Simulation summary

Crystal; Space group; Functional; Remark; Energy of mixing from Ge3SiO8 and Zr3SiO8 in the P2/m structure [meV/atom]
monoclinic Zr2GeSiO8; P2/m, monoclinic; rigid-ion Morse (force field); doubtful: the cell and its end members may not have kept one structure; 23.51